## SiOC(CF3)(CHC(CF3)(O)) adsorbed on Rh(211)
rev-vdW-DF2 results
d_min(O–Rh), adsorbate O to surface Rh: 2.04 angstrom
d_min(C–Rh), adsorbate C to surface Rh: 2.11 angstrom
d_min(Si–Rh), adsorbate Si to surface Rh: 2.34 angstrom
longest intra-adsorbate O-C bond length: 1.43 angstrom
longest C-C bond length in the adsorbate: 1.56 angstrom
d_O–Si of the adsorbed species: 1.69 angstrom